DFT results

At the optB88-vdW//r²SCAN+rVV10 level, the reaction MoOF4 → MoOF3* + F* on amorphous Ta2O5 surface with an OH density of 4.7 nm⁻² (1.27 nm² cell) (remark: r2SCAN+rVV10 missed its lab check on barriers; includes a surface proton's move; one patch of a glass that a learned potential made; the slab has a lower form) shows a reaction barrier from the adsorbed state of 0.59 eV.
According to ωB97M-V with measured sublimation enthalpies, the reaction MoOCl4(g) + 2 H2O(g) → Mo(s) + 3/2 O2(g) + 4 HCl(g) (remark: this method missed its lab check) has a ΔH_rxn(298 K) of 6.16 eV.
At the transition-state theory on r²SCAN+rVV10 level, the etch step *ReF3 + *F → ReF4(g) (the Re is an adatom, and takes F from the terrace) on Re(0001) whose terrace holds 8.6 F atoms per nm² (1.05 nm² cell) (remark: not checked against measurements; the products lie above the transition state) shows a log10 k for crossing the barrier at 25 °C (k in s⁻¹) of 5.3, a log10 k for crossing the barrier at 250 °C (k in s⁻¹) of 8.6 and a log10 k for crossing the barrier at 600 °C (k in s⁻¹) of 10.3.
According to RPBE//rev-vdW-DF2, the surface reaction CH3NCH(O)O_ads → CH3N_ads + HCOO_ads over Cu(111) (remark: not checked against measurements) has a reaction energy relative to isolated adsorbed species, without coadsorbate interactions of -1.49 eV.
According to PBEsol on r²SCAN geometries, Si substituting for Al at the unstable stacking fault for [001] slip on the (110) plane of ruthenium aluminide (No. 221) (remark: not checked against measurements; the straight path's top, though a path that relaxes sideways is lower) has a segregation energy at the site closest to the fault plane (negative = bound) of -0.217 eV.
According to ωB97M(2)//PBE0-D3(BJ), the gas-phase reaction FeBr → Fe + Br (remark: a ground state's spin is unsure) has a bond dissociation enthalpy at 298 K of 290.3 kJ mol⁻¹.
According to r²SCAN-D4/SMD//B3LYP-D4, the breaking of the Ga-Sb bond in a cluster model of GaSb, GaCl2(H2O)-SbH2, on reaction with OH⁻ in the aqueous phase (3 further explicit waters, etchant at 1 mol/L, hydrolysis) (remark: this method missed its lab check; the metal has fewer neighbors than in many solids, so may react far more easily than its film; the metal may hold too few waters; ωB97M-V's barriers on metals are below measured ones) has an overall free-energy barrier ΔG‡ (25 °C, largest climb from the reactants or any earlier minimum) of 155.2 kJ mol⁻¹ and a decadic logarithm of the Eyring–Polanyi rate per bond in s⁻¹ at 25 °C with etchant at 1 mol dm⁻³ of -14.4.
According to DFT-r2SCAN, Ge (Fd-3m) with Sb on 0.463% of the Ge sites (2.0×10²⁰ cm⁻³) (periodic array of neutral dopants, at the undoped r2SCAN lattice, no spin-orbit coupling, conduction band edge taken at L) (remark: not checked against measurements) has a Fermi energy measured from the bottom of the conduction band for rigid filling of the undoped host bands with as many electrons of 0.211 eV and a Fermi-level DOS of the undoped crystal in the rigid-band approximation (RBA) at the same electron density n of 1.6e+21 per eV per cm³.
According to r²SCAN+rVV10, Ruddlesden-Popper Ba2TiO4 ((001) film at 0% biaxial strain, space group Fmm2) (remark: not checked against measurements) has a computed electronic band gap of 2.38 eV.
According to r²SCAN ΔSCF on r²SCAN+rVV10 geometries, an O atom (bonded to C, and to Zn of the surface) of intact adsorbed CoCp(CO)2 on bare, unpassivated amorphous InGaZnO4 (coverage 0.86 per nm²) (remark: not checked against measurements; one small patch, and a learned potential made the glass; a bond of the surface opens) has a core-level O 1s binding-energy shift (relative to O bonded to C in gaseous CoCp(CO)2) of -1.71 eV, an initial-state part of the O 1s shift (relative to O bonded to C in gaseous CoCp(CO)2) of -0.37 eV and a final-state (screening) part of the O 1s shift (relative to O bonded to C in gaseous CoCp(CO)2) of -1.34 eV.
At the r²SCAN+rVV10 level, initially bare Pt(111), after adsorbing 3.7 Cl per nm² (0.80 nm² cell) (remark: r2SCAN+rVV10's magnetism here may be an artefact) shows a mean net atomic charge (Bader) of added Cl with 2 Pt neighbours of -0.32 e and an average Cl–Pt distance for added Cl with 2 bonded Pt neighbours of 2.401 Å.
According to scalar-relativistic Hartree-Fock, an isolated pair of neutral Mn and Hf atoms (lowest electronic state found, spin-unrestricted) (remark: unlike r2SCAN's) has a net number of unpaired spins at a separation of 1.8 Å of 3.